Within HISS, a hexagonal Ag-Al compound Ag3Al(11-20) slab (P-6m2, hexagonal) (7.2 Å film) (remark: doubtful) is found to have a WF of 4.3 eV.

Within DFT-PBEsol, a film, in (110) orientation, of Ti-W-Mn compound TiW2Mn (about 9 Å thick, with Nb for the outermost Ti) is found to have a WF of 4.8 eV.

Within DFT (r2SCAN), the (100) surface of SrInP (P4/nmm) (10.7 Å film) is found to have a WF of 3.6 eV.

Within HSE06+D3(BJ), an isolated sheet of rhombohedral InAlTe3 (indium aluminum telluride) (R3m, rhombohedral) (2 layers) (remark: doubtful) is found to have a WF of 5.5 eV.

a monoclinic Ir-Sn compound Ir2Sn3(010) slab (C2/c, monoclinic) (6.0 Å film) was studied in DFT (LDA), where its WF equals 4.6 eV.

Within hybrid DFT (HSE06), an orthorhombic Sr-Ga compound Sr2Ga3(001) slab (Cmcm, orthorhombic) (6.5 Å film) is found to have a WF of 2.9 eV.

a L12 VCo3(311) slab (4.2 Å film) was studied in DFT-PBEsol (remark: doubtful: the cells may differ in a second way, such as a distortion that only some of them made, so their differences needn't come from the stated change), where its WF equals 4.7 eV.

Within hybrid DFT (HSE06), a monoclinic Au-Cu compound Au3Cu2(001) slab (C2/m, monoclinic) (13.4 Å film) is found to have a WF of 4.8 eV.

a rhombohedral La2AsBi(10-10) slab (R-3m, rhombohedral) (7.7 Å film) was studied in hybrid DFT (HSE06), where its WF equals 3.2 eV.

A (10-10)-oriented surface of rhombohedral YZrP2 (yttrium zirconium phosphide) (R-3m, rhombohedral) (5.5 Å film) was studied in DFT-PBEsol, where its WF equals 3.8 eV.

Within r2SCAN+rVV10, an isolated sheet of rhombohedral TiVSnS6 (titanium vanadium tin sulfide) (R3, rhombohedral) (2 layers) (remark: doubtful: the cells may differ in a second way, such as a distortion that only some of them made, so their differences needn't come from the stated change) is found to have a WF of 5.9 eV.

Within DFT-PBEsol, a sheet of Ta2Te3 (C2/m) (1 layer) is found to have a WF of 4.5 eV.